Computed values

## CdCoOS in P4/nmm
CHGNet 0.3.0 (machine-learned potential) results
lowest ω_opt(Γ) (< 0 if imaginary): 17.96 cm⁻¹

## CoB in Pnma
rev-vdW-DF2 results
remark: doubtful: it includes the strain energy of another functional's geometry
heat of formation: -0.42 eV/atom

## Be3ZnTe4 in P-43m, #215, S(Te), 1/32 substitution
OFR2 results
theoretical width of the largest electronic gap close to E_F: 2.049 eV
theoretical occupied-unoccupied gap: 2.049 eV

## InVO4-V, W(V), 1/4 substitution
HSE06 results
theoretical width of the largest electronic gap close to E_F: 1.828 eV
theoretical occupied-unoccupied gap: 1.197 eV
total magnetic moment per cell: 1 μ_B
maximum site-projected spin moment: 0.906 μ_B